DFT results

- otherwise H-covered Si(001)-2×1 with rebonded SB steps, reaction SiH2(g) → SiH2* (addition to dangling bonds; the Si atom bridges the two sites) at two neighbouring rebonded atoms at a step's foot (bare Si and bare Si), 4.73 nm² cell: r2SCAN+rVV10 product Si-Si bond distance (shorter of the two bonds formed) 2.41 Å, maximum length of the two newly formed Si-Si bonds in the product state 2.41 Å